In2NP (P3m1), (11-20) surface, 5.7 Å film
functional: PBEsol
electron affinity (EA): 4.62 eV

WMoS$_2$Se$_2$ (P3m1, #156), neutral interstitial oxygen (O$_{i}$), 36-atom simulation cell, with respect to the elemental phases
functional: r2SCAN+rVV10
E$_{form}$: -0.02 eV

In$_2$SeS (P3m1, #156), two-dimensional (2D) nanosheet, 4-layer
functional: PET-OMAD-S+D3(BJ) (machine-learned potential)
cleavage energy: 0.53 J/m²

Zn$_2$SSe (P3m1, #156), ε$_{biaxial}$ = +1%, strain plane (0001)
functional: PBEsol+D3
calculated widest gap in the density of states around E$_F$: 1.510 eV
calculated energy gap between occupied and unoccupied states: 1.510 eV

Ni$_2$PAs (11$\bar{2}$0) (P$\bar{6}$m2, #187), 7.0 Å thin film
functional: PBEsol
density of states within about 0.2 eV of the Fermi energy: 0.598 states/eV per atom

LiZn, slab model of the (111) surface, roughly 14 Å in thickness, outermost Zn sites occupied by Cd
functional: PBE
WF: 3.82 eV

TiTaN$_2$ (10$\bar{1}$0) (P$\bar{3}$m1, #164), 10.2 Å thin film
functional: PBEsol
WF: 4.16 eV

ScIn$_3$Ga$_2$Al$_2$O$_{12}$ (R3, #146)
functional: PBE
cell volume per atom: 10.9 Å^3/atom

Bi$_3$Sb (Fm$\bar{3}$m, #225)
functional: PBEsol
cell volume per atom: 29.1 Å^3/atom

hexagonal tungsten mononitride (P$\bar{6}$m2, #187), niobium replacing tungsten (Nb$_{W}$), 1 out of 18
functional: PBE
density of states within about 0.4 eV of the Fermi energy: 0.492 states/eV per atom

scheelite-type hafnium germanate (001), 8.0 Å thin film
functional: r2SCAN
surface energy σ: 1.18 J/m²

ZrTiC$_2$ (R$\bar{3}$m, #166), neutral antisite titanium on the zirconium sublattice (Ti$_{Zr}$), 28-atom simulation cell, with respect to the elemental phases
functional: SevenNet-0 (machine-learned potential)
E$_{form}$: -0.09 eV